Computed values

1. ordered InP0.75As0.25 (P3m1, no. 156), +2.4% strain along the [0001] axis, no transverse cell relaxation: vdW-DF3-opt2 elastic strain energy 4.793 meV/atom, uniaxial stress (tension positive) 2.556 GPa